Computed values

triclinic AlTi2VO6 (P1)
functional: r2SCAN+U
rms displacement at 298 K (V, a): 0.060 Å
rms displacement at 298 K (V, b): 0.060 Å
rms displacement at 298 K (V, c): 0.060 Å
rms displacement at 298 K (O, a): 0.068 Å
rms displacement at 298 K (O, b): 0.068 Å
rms displacement at 298 K (O, c): 0.069 Å

rhombohedral PbBi6Te10 (R-3m)
functional: r2SCAN+rVV10
rms displacement at 298 K (Pb, c): 0.128 Å
rms displacement at 298 K (Pb, perpendicular to c): 0.114 Å
rms displacement at 298 K (Bi, c): 0.132 Å
rms displacement at 298 K (Bi, perpendicular to c): 0.109 Å
rms displacement at 298 K (Te, c): 0.113 Å
rms displacement at 298 K (Te, perpendicular to c): 0.103 Å

tetragonal ordered Mg0.5Hg0.5Te (P-4m2)
functional: r2SCAN+rVV10
rms displacement at 298 K (Mg, c): 0.151 Å
rms displacement at 298 K (Mg, perpendicular to c): 0.154 Å
rms displacement at 298 K (Hg, c): 0.206 Å
rms displacement at 298 K (Hg, perpendicular to c): 0.185 Å
rms displacement at 298 K (Te, c): 0.141 Å
rms displacement at 298 K (Te, perpendicular to c): 0.145 Å

triclinic YZr4O9 (P1)
functional: DFT-r2SCAN
rms displacement at 298 K (Y, a): 0.062 Å
rms displacement at 298 K (Y, b): 0.070 Å
rms displacement at 298 K (Y, c): 0.059 Å
rms displacement at 298 K (Zr, a): 0.061 Å
rms displacement at 298 K (Zr, b): 0.061 Å
rms displacement at 298 K (Zr, c): 0.060 Å

monoclinic CuMnGaSe3 (Cm)
functional: DFT-r2SCAN
rms displacement at 298 K (Cu, a): 0.144 Å
rms displacement at 298 K (Cu, b): 0.133 Å
rms displacement at 298 K (Cu, c): 0.142 Å
rms displacement at 298 K (Mn, a): 0.118 Å
rms displacement at 298 K (Mn, b): 0.131 Å
rms displacement at 298 K (Mn, c): 0.118 Å

trigonal LaCoIrO6 (P312)
functional: r2SCAN+U
rms displacement at 298 K (O, c): 0.094 Å
rms displacement at 298 K (O, perpendicular to c): 0.087 Å

monoclinic AuGeAs (C2)
functional: DFT-r2SCAN
rms displacement at 298 K (As, a): 0.093 Å
rms displacement at 298 K (As, b): 0.073 Å
rms displacement at 298 K (As, c): 0.071 Å

monoclinic GeSbP (Pm)
functional: r2SCAN+rVV10
rms displacement at 298 K (P, a): 0.089 Å
rms displacement at 298 K (P, b): 0.093 Å
rms displacement at 298 K (P, c): 0.110 Å